crystal; symmetry; functional; remark; energy of mixing ΔE_mix (reference states: TiMoN and TiNbN, both in space group P4/nmm) [meV/atom]
titanium niobium molybdenum nitride (Ti₄Nb₃MoN₄); I4mm; HSEsol; doubtful: the cell and its end members may not have kept one structure; 80.67